Sc2 Se3(0 0 1) slab [Fddd], film thickness 22.8 Å | GGA-PBEsol | computed smallest direct gap 0.649 eV; vs experiment: bulk Sc2 Se3 (Fddd): band gap = 2.13 eV
As3 Ga4 In1 N2(11-20) slab [R3m], film thickness 5.6 Å | DFT-LDA (remark: doubtful: the cell's symmetry or starting geometry may have kept it from a lower structure) | computed smallest direct gap 0.546 eV
InGa4P5 [R3m] | DFT-LDA | computed smallest direct gap 0.850 eV
Br2 In1(0 0 1) slab [Pnna], film thickness 15.5 Å | HSE06 hybrid DFT | computed smallest direct gap 3.599 eV